DFT results

detailed balance with unit sticking on optB88-vdW//rev-vdW-DF2 predicts that single-atom Br adsorbate on the mixed Al+Sc termination of Al₃Sc(111) (remark: the same calculation in rev-vdW-DF2 missed its lab check on binding energies) has a log10 of the desorption rate constant in s⁻¹ (200 °C) of -23.6, a log10 of the desorption rate constant in s⁻¹ (300 °C) of -17.0 and a log10 of the desorption rate constant in s⁻¹ (400 °C) of -12.5. a mean-field microkinetic model on rev-vdW-DF2 (worse than guessing on published processes) predicts that the thermal ALD recipe for Mo on the Mo(110) substrate that doses bis(ethylcyclopentadienyl)molybdenum(IV) dihydride and then N₂O (doses: 10 Pa for 2 s then 100 Pa for 10 s, with 5 s purges) (remark: this model missed its lab check; the precursor already loosens a ligand as it lands; the model has no sink for the precursor's carbon, so any that stays limits growth; saturation is unsure, as dense layers rebuild the surface; self-limited growth, with solid MoO2 favoured) has a net Mo growth per cycle (400 °C) of 1.4 atoms/nm².